Formula; Symmetry; Case; Functional; Remark; Overall reaction energy per atom removed [eV]
SnF4(001) slab; -; reaction Sn* + 4 F* + 3 Hacnac(g) → Sn vacancy + SnF(acnac)3(g) + 3 HF(g) (acnac = 4-iminopent-2-en-2-olate) at a top Sn atom (originally bonded to 6 F), 1.65 nm² supercell; ωB97M-V//r²SCAN+rVV10; r2SCAN+rVV10 missed its lab check on which materials etch; 3.97
bulk InF3 crystal; R-3c; etch reaction InF3(s) + Htfac(g) → InF2(tfac)(g) + HF(g) (tfac = trifluoroacetylacetonate); ωB97M-V//r²SCAN+rVV10; only r2SCAN+rVV10 has a lab check's verdict; 2.62
amorphous SiO2 bearing 1.4 free OH groups per nm²; -; reaction Si* + 4 CH3OH(g) → Si vacancy holding 4 H + Si(OCH3)4(g) at a top Si atom (originally bonded to 4 O), 1.45 nm² supercell; ωB97M-V//r²SCAN+rVV10; "r2SCAN+rVV10 missed its lab check on which materials etch; a state may be metastable; another Si also takes a fifth neighbour, which the equation doesn't show; one patch of a glass that a learned potential made; the site is in a strained three-membered ring; the surface is metastable, as it has a lower form"; -2.48
CuI(110) slab; -; reaction Cu* + I* + PMe3(g) → Cu vacancy + CuI(PMe3)(g) at a top Cu atom (originally bonded to 3 I), 1.52 nm² supercell; RPBE//r²SCAN+rVV10; "not checked against measurements; includes a rearrangement of the surface; the vacancy's form may be peculiar to r2SCAN+rVV10"; -0.18
BaF2(111) slab; -; reaction Ba* + 2 F* + 2 NH3(g) → Ba vacancy + BaF2(NH3)2(g) at a top Ba atom (originally bonded to 7 F), 1.48 nm² supercell; rev-vdW-DF2//r²SCAN+rVV10; not checked against measurements; 4.24
fivefold site of GaF3(01-12); -; reaction Ga* + 3 F* + N2H4(g) → Ga vacancy + GaF3(N2H4)(g) at a top Ga atom (originally bonded to 5 F), 2.01 nm² supercell; rev-vdW-DF2//r²SCAN+rVV10; not checked against measurements; 2.14
α-AlF3(01-12), six-coordinated site; -; reaction Al* + 3 F* + Zn(C2H5)2(g) → Al vacancy + AlF2(C2H5)(g) + ZnF(C2H5)(g) at a top Al atom (originally bonded to 6 F), 1.92 nm² supercell; ωB97M-V//r²SCAN+rVV10; r2SCAN+rVV10 missed its lab check on which materials etch; 6.06
fluorinated (-111) surface of monoclinic ZrO2 with 18.0 F atoms per nm²; -; "reaction Zr* + 4 F* + 2 Ga(NMe2)3(g) → Zr vacancy + ZrF2(NMe2)2(g) + 2 GaF(NMe2)2(g) at a top Zr atom (originally bonded to 6 F; already out on the surface, 6.4 Å from its lattice site), restructured surface, 1.33 nm² supercell"; HSE06-D3(BJ)//r²SCAN+rVV10; "r2SCAN+rVV10 missed its lab check on which materials etch; the surface has many rebuilt forms, and lower ones may exist; the surface is metastable, as it has a lower form"; 3.28
MgF2(110) slab; -; reaction Mg* + 2 F* + Htfac(g) → Mg vacancy + MgF(tfac)(g) + HF(g) (tfac = trifluoroacetylacetonate) at a top Mg atom (originally bonded to 5 F), 1.58 nm² supercell; rev-vdW-DF2//r²SCAN+rVV10; r2SCAN+rVV10 missed its lab check on which materials etch; 4.69
bulk NiF2 crystal; P42/mnm; etch reaction NiF2(s) + H(Me2amd)(g) → NiF(Me2amd)(g) + HF(g) (Me2amd = N,N'-dimethylacetamidinate); RPBE//r²SCAN+rVV10; only r2SCAN+rVV10 has a lab check's verdict; 1.27
clean CoO(100) surface; -; reaction Co* + 2 HCl(g) + 2 CO(g) → Co vacancy holding 2 H + CoCl2(CO)2(g) at a top Co atom (originally bonded to 5 O), 1.42 nm² supercell; rev-vdW-DF2//r²SCAN+rVV10; "not checked against measurements; a structure isn't fully relaxed; another spin state is close in energy; its electronic state is in doubt"; -2.88
fluorinated anatase TiO2 (101) slab with 10.3 F atoms per square nanometre; -; reaction Ti* + 4 F* + SiI4(g) → Ti vacancy + TiF3I(g) + SiFI3(g) at a top Ti atom (originally bonded to 4 O and 2 F), 1.16 nm² supercell; HSE06-D3(BJ)//r²SCAN+rVV10; r2SCAN+rVV10 missed its lab check on which materials etch; 3.52